DFT results

When the second transition state in the aqueous cleavage of the Si-P bond of Si(OH)3-PH2 (a cluster model of phosphorus-doped silicon) by HF2⁻ (3 further explicit waters, etchant at 1 mol/L, associative path; at this point: Si-P breaks) is calculated with B3LYP-D4/C-PCM, the Si-P distance (bond to the leaving group) is 2.916 Å and the magnitude of the imaginary frequency is 127 cm-1.